Simulation summary

HSE06 run on Hf₃Ru₂Pd (P4/mmm) finished: calculated band gap = 0.00 eV
PBEsol run on CaLiAuAl (Cmc2₁) finished: calculated band gap = 0.00 eV